Simulation summary

| Formula | Symmetry | Method | Result |
|---|---|---|---|
| NbReO6 | C2, no. 5 | r2SCAN+rVV10 | volume 17.9 Å³ per atom |
| Ba2WO3F4 | Cc, no. 9 | G₀W₀@r2SCAN | least direct gap by G0W0 from r2SCAN 6.27 eV; excess of the least direct gap over the band gap by G0W0 from r2SCAN 0.00 eV |